rutile-phase TiO2, (110) film at -2% biaxial strain, space group Imma, the ideal rutile cell's axes a ≤ b / GGA-PBEsol (remark: the same calculation in PBEsol on the r2SCAN+rVV10 structure missed its lab check) / optical dielectric constant along the a axis 6.97 / electronic dielectric constant ε∞ along b 6.97 / high-frequency dielectric constant along c 8.43
BaZrO3 crystallized in a perovskite lattice, pseudomorphic (110) layer, equibiaxial strain 0%, crystal symmetry C2/c, pseudocubic axis convention a ≤ b / PBEsol on r2SCAN+rVV10 geometries (remark: this method missed its lab check; its symmetry isn't settled) / optical dielectric constant along the a axis 4.93 / electronic dielectric constant ε∞ along b 4.94 / high-frequency dielectric constant along c 4.93
4-formula-unit SrTiO3 perovskite supercell with 3 Ba substituted for Sr, lowest arrangement found, (001) film at 0% biaxial strain, space group Pm, pseudocubic axes a ≤ b / GGA-PBEsol (remark: the same calculation in PBEsol on the r2SCAN+rVV10 structure missed its lab check; for one orientation of the dopants) / optical dielectric constant along the a axis 6.06 / electronic dielectric constant ε∞ along b 6.06 / high-frequency dielectric constant along c 6.09
TiO2/SnO2 superlattice (rutile phase, (110) stacking), 2/2 cation-plane stacking, stress-free, P-1 symmetry, parent rutile axes (a ≤ b) / GGA-PBEsol (remark: the same calculation in PBEsol on the r2SCAN+rVV10 structure missed its lab check) / optical dielectric constant along the a axis 5.21 / electronic dielectric constant ε∞ along b 5.13 / high-frequency dielectric constant along c 6.18
perovskite LaScO3, (001) film at -3% biaxial strain, space group P21/m, pseudocubic axes a ≤ b / LDA (remark: the same calculation in PBEsol on the r2SCAN+rVV10 structure missed its lab check) / optical dielectric constant along the a axis 5.19 / electronic dielectric constant ε∞ along b 5.04 / high-frequency dielectric constant along c 5.19
perovskite SrTiO3 with 1 La for Sr and 1 Al for Ti in 4 formula units, lowest arrangement found, (001) film at +2% biaxial strain, space group P1, pseudocubic axes a ≤ b / GGA-PBEsol (remark: the same calculation in PBEsol on the r2SCAN+rVV10 structure missed its lab check; for one orientation of the dopants) / optical dielectric constant along the a axis 5.56 / electronic dielectric constant ε∞ along b 5.60 / high-frequency dielectric constant along c 5.67
La-doped anatase TiO2 with 2 La substituting for Ti and 1 oxygen vacancy per 24 formula units, lowest-energy config. found, stress = 0, s.g. Pmm2, ideal-anatase axes a ≤ b / LDA (remark: the same calculation in PBEsol on the r2SCAN+rVV10 structure missed its lab check; the anatase cell is partly reconstructed) / optical dielectric constant along the a axis 6.54 / electronic dielectric constant ε∞ along b 6.39 / high-frequency dielectric constant along c 6.05
perovskite SrTiO3 with 1 Bi for Sr and 1 Na for Sr in 4 formula units, lowest arrangement found, stress-free, space group Pm, pseudocubic axes a ≤ b ≤ c / PBEsol on r2SCAN+rVV10 geometries (remark: this method missed its lab check) / optical dielectric constant along the a axis 6.09 / electronic dielectric constant ε∞ along b 6.11 / high-frequency dielectric constant along c 5.75
Sr-doped anatase TiO2 with 1 Sr substituting for Ti and 1 oxygen vacancy per 8 formula units, stress-free P1 structure, lowest-energy arrangement identified, parent anatase axes, a ≤ b / LDA (remark: the same calculation in PBEsol on the r2SCAN+rVV10 structure missed its lab check; the anatase cell is probably only metastable; the anatase cell is partly reconstructed) / optical dielectric constant along the a axis 5.87 / electronic dielectric constant ε∞ along b 5.28 / high-frequency dielectric constant along c 5.60
anatase-phase TiO2 in which zirconium replaces 1 of the titanium atoms in 8 formula units, P-42m symmetry, no external stress, undistorted anatase cell axes, a ≤ b / LDA (remark: the same calculation in PBEsol on the r2SCAN+rVV10 structure missed its lab check) / optical dielectric constant along the a axis 6.58 / electronic dielectric constant ε∞ along b 6.58 / high-frequency dielectric constant along c 5.95
anatase TiO2 with 4 Sc for Ti and 4 Ta for Ti in 8 formula units, lowest arrangement found, stress-free, space group P2/c, the ideal anatase cell's axes a ≤ b / GGA-PBEsol (remark: the same calculation in PBEsol on the r2SCAN+rVV10 structure missed its lab check) / optical dielectric constant along the a axis 4.60 / electronic dielectric constant ε∞ along b 4.60 / high-frequency dielectric constant along c 4.48
In-doped rutile TiO2 with 1 In replacing Ti and 1 interstitial Li per 8 formula units, lowest-energy arrangement identified, zero stress, space group P1, ideal rutile cell setting with a ≤ b / GGA-PBEsol (remark: the same calculation in PBEsol on the r2SCAN+rVV10 structure missed its lab check) / optical dielectric constant along the a axis 6.00 / electronic dielectric constant ε∞ along b 6.23 / high-frequency dielectric constant along c 7.31